Calculated properties

CoAs [Pnma]; LDA; density of states within about 0.4 eV of the Fermi level: 0.629 states/eV per atom; spin polarisation near the Fermi level: 2.29 %; largest spin moment on one atom: 0.098 μB
NiMoP2 [P6_3/mmc], neutral phosphorus on the molybdenum site (P(Mo)), 32-atom simulation cell; PBE; mean outward shift of the defect site's first shell of neighbours: -0.042 Å; largest shift of a host atom: 0.097 Å
(110) TaVC2 surface [P4/mmm], 8.6 Å thick; PET-OMAD-S (machine-learned potential); surface energy: 1.42 J/m²
(010) ordered AlAs0.75Sb0.25 surface [Cm], 8.3 Å thick; HSE06@PBE; calculated band gap: 1.67 eV
InAlPAs [R3m], (11-20) surface, 6.1 Å film; PBE+rVV10L (remark: doubtful: it includes the strain energy of another functional's geometry); surface energy: 0.72 J/m²
BaPtP [P2_13], neutral oxygen at an interstitial site (O(i)), supercell size: 24 atoms, reference: pure elements; r2SCAN (remark: doubtful: it includes the strain energy of another functional's geometry); defect formation energy: -2.84 eV
(11-20) potassium bismuth sulfide surface [R-3m], 6.1 Å thick; PET-MAD-S 1.6+D3(BJ) (machine-learned potential); surface energy: 0.72 J/m²
Ti3Co4Al5 [Pm]; PBEsol; lattice constant a: 5.407 Å; lattice constant b: 3.620 Å; lattice constant c: 8.533 Å
Ti2Sn2S7Te [Pm], neutral S-on-Sn antisite (site 2 of 2), 24-atom cell; LDA (remark: doubtful); density of states within about 0.4 eV of the Fermi level: 0.178 states/eV per atom
ordered GaSe0.5S0.5 [C2/m], 2D form, 1-layer-thick film; PBE+D3(BJ); electron affinity: 3.83 eV
bismuth telluride, silicon on the bismuth site (Si(Bi)) in a sheet, dopant: Si, 7.14%; HSE06; calculated widest gap near the Fermi level: 0.520 eV; calculated gap between filled and empty levels: 0.473 eV; net spin moment of the cell: 1 μB; largest spin moment on one atom: 0.163 μB
(10-10) wurtzite indium phosphide surface [P6_3mc], 10.9 Å thick; revPBE+D3(BJ); electron affinity: 3.94 eV [experiment: InP (zincblende, F-43m): electron affinity = 4.35 eV (300 K)]
TaSiC2 [P6_3mc], neutral vacant silicon site (Va(Si)), supercell size: 32 atoms, reference: pure elements; revPBE (remark: doubtful: it includes the strain energy of another functional's geometry); defect formation energy: 3.94 eV
LaSi2NbO8 [I-4m2]; PBEsol; volume: 11.8 Å³ per atom
Au3Ag3Sn2 [Amm2], indium on the gold site (In(Au)) (site 2 of 2), substitution level 1/12; PBE; substitution energy: 0.23 eV
SiO2 [Pna21], (100) surface, 10.3 Å film; PET-OMat-S (machine-learned potential); surface energy: 1.93 J/m² [experiment: SiO2 (phase not stated): mean surface energy = 0.287 J/m² (surface free energy in vacuo)]